DFT results

Formula & System & Theory & Remark & Harmonic wavenumber [cm-1] \\
\hline
alpha-quartz SiO$_2$ & vacancy-carbon pair (V$_{O}$–C$_{Si}$), charge +2, C1 symmetry, local vibrational mode: the 2nd highest of 2 found about its light atoms & PBEsol at r²SCAN's lattice & its lab check passed, but had no case like this; further local modes may be missing & 1477 \\
H-terminated Si(001)-(2×1) & band of the Ge-H stretch of GeH bonded to three Si (one mode per cell) at the reacting site after the step H* + H* → H2(g) (with one atom from each of two neighbouring top atoms that aren't dimerised (SiH-H and GeH-H); each site atom also has an outer H), 2.4 nm² cell & DFT-PBEsol & the product may have lower forms & 2014 \\